DFT results

formula & space group & theory & calculated band gap [eV] \\
\hline
CaLa2HfO6 & R3 & HSE06 & 6.06 \\